Simulation summary

InGaZnO<sub>4</sub> in the amorphous phase, O atom (bonded to 1 In, 2 Ga and 1 Zn at 1.94 to 2.24 Å), quenched sample no. 1, free of defects by LAK on r2SCAN geometries (remark: such values missed their lab check; a learned potential made the glass) -> ¹⁷O quadrupole coupling constant (C_Q) 2.27 MHz